First-principles data

Q: What does r2SCAN+rVV10 give for rhombohedral Tl2ScInI6 in R3, No. 146?
A: The enthalpy of formation is -0.92 eV/atom.

Task: estimate the r²SCAN result for tetragonal Zr2CoNi9 in P4/mmm, No. 123.
Answer: plasma frequency ωp 2.49 eV, rms band velocity at the Fermi level 1.94 ×10⁵ m/s, figure of merit ρ0λ 22.1 ×10⁻¹⁶ Ω m², lowest free-carrier plasma energy 2.12 eV, Drude plasma energy (maximum over directions) 2.65 eV and ρλ product along the best axis 18.5 ×10⁻¹⁶ Ω m²

Q: What does r²SCAN give for the 119Sn nuclear gamma resonance (NGR) spectrum of monoclinic PdAu4Sn in C2/m, No. 12?
A: The isomer shift at Sn nuclei (CaSnO3 or SnO2 standard) is 2.07 mm/s, the Mössbauer quadrupole splitting of tin is 0.91 mm/s, the zz component of the Sn electric-field-gradient tensor in its principal axis system is -10.7 ×10²¹ V/m² and the Sn quadrupolar asymmetry parameter ηQ is 0.40.

Task: estimate the r²SCAN result for monoclinic Y2Ag3BiS6 in C2/m, No. 12.
Answer: rigidity modulus 15.6 GPa, Young's modulus (Y) 43.6 GPa, Poisson's ratio (μ) 0.39, volumetric mass density 5.75 g/cc, bulk modulus 66.1 GPa and elastic anisotropy index Aᵁ 4.4

Task: estimate the r2SCAN+U result for tetragonal Nb9WO25 in P4/n, No. 85.
Answer: volume 13.8 Å3/atom

Task: estimate the r²SCAN result for hexagonal TaPt3 in P6_3/mmc, No. 194.
Answer: Ta 5d electron count per atom (filled states) 3.8, centroid of the occupied Ta 5d PDOS (EF = 0) -3.89 eV, Pt 5d electron count per atom (filled states) 8.9 and centroid of the occupied Pt 5d PDOS (EF = 0) -4.04 eV

Q: What does r²SCAN give for cubic Y4GaAl12 in Im-3m, No. 229?
A: The interband imaginary permittivity ε″ at 0.5 eV is 116, the interband imaginary permittivity ε″ at 0.75 eV is 57, the interband imaginary permittivity ε″ at 1 eV is 46, the interband imaginary permittivity ε″ at 1.25 eV is 45, the interband imaginary permittivity ε″ at 1.5 eV is 43 and the interband imaginary permittivity ε″ at 2 eV is 32.

Task: estimate the r²SCAN result for BaLaAlO4 in P21/m.
Answer: ⟨V_Bader⟩(Ba) 25.5 Å^3, ⟨V_Bader⟩(La) 18.6 Å^3, ⟨V_Bader⟩(Al) 3.5 Å^3 and ⟨V_Bader⟩(O) 17.2 Å^3